First-principles data

## Ge3Si7 in Imm2, neutral Si-on-Ge antisite (site 1 of 2), 30-atom cell, Si-rich
SevenNet-0 (machine-learned potential) results
defect formation energy: 0.01 eV

## TaNbS2Se2 in P-6m2, neutral Se vacancy, 24-atom cell, from the pure elements
GGA-PBEsol results
remark: doubtful: it includes the strain energy of another functional's geometry
defect formation energy: 2.25 eV

## ZrNb3C4 in R-3m, neutral B interstitial, 32-atom cell, from the pure elements
optB88-vdW results
remark: doubtful: it includes the strain energy of another functional's geometry
defect formation energy: 3.42 eV

## ordered Mg0.5Cd0.5S0.5Se0.5 in P3m1, trigonal, neutral S_Se, 36-atom supercell, elemental reference states
r2SCAN+D3(BJ)-ATM results
defect formation energy: -0.35 eV

## ordered W0.5Mo0.5SSe in P3m1, trigonal, neutral Se_i, 24-atom supercell, elemental reference states
DFT-LDA results
remark: doubtful: it includes the strain energy of another functional's geometry
defect formation energy: 2.48 eV

## ordered Sn0.5Ge0.5 in P-3m1, trigonal, neutral v_Ge (next to 1 Ge and 3 Sn), 32-atom supercell, Ge-rich conditions
r2SCAN meta-GGA results
defect formation energy: 1.84 eV

## Ga3AsN2 in Cmc2_1, orthorhombic, neutral v_Ga (3-fold site), 36-atom supercell, elemental reference states
DFT-LDA results
remark: doubtful: it includes the strain energy of another functional's geometry
defect formation energy: 5.32 eV

## fluorite-type SrF2, neutral v_F, 24-atom supercell, F-rich conditions
SevenNet-l3i5+D3(BJ) (machine-learned potential) results
defect formation energy: 6.60 eV

## Ti5CN4 in C2/m, neutral Ti vacancy (next to 2 C and 4 N), 30-atom cell, from the pure elements
r2SCAN meta-GGA results
defect formation energy: 4.28 eV

## Sc2Ge2Te5 in P-3m1, trigonal, neutral Te_Sc, 36-atom supercell, elemental reference states
rev-vdW-DF2 results
defect formation energy: 3.14 eV

## Co2ZrSi2 in Fmmm, orthorhombic, neutral v_Co, (110) biaxial strain ε = -1% (indexed on the ordered crystal's axes), 25 atoms per cell, elemental reference states
GGA-PBE results
defect formation energy: 1.37 eV

## Pd2AgSn2 in P3m1, trigonal, neutral Pd_Ag, 30-atom supercell, elemental reference states
rSCAN results
remark: doubtful: it includes the strain energy of another functional's geometry
defect formation energy: -0.46 eV